[r2SCAN] LiSn2P2 (P-3m1): crystallographic density Dx = 4.42 g/cm3, energy above the convex hull of competing phases = 77 meV per atom, energy of cohesion = 3.17 eV atom⁻¹, total DOS at the Fermi energy = 0.29 per eV per atom
[r2SCAN] RhCu2 (P-3m1): formation energy from the elements = 0.0 eV atom⁻¹
[r2SCAN] anti-Ruddlesden-Popper Ca4Sb2O (I4/mmm): crystallographic density Dx = 3.90 g/cm3, energy of cohesion = 4.18 eV atom⁻¹
[PBE] RuH (Fm-3m): magnetic moment = 0.0 Bohr magnetons per atom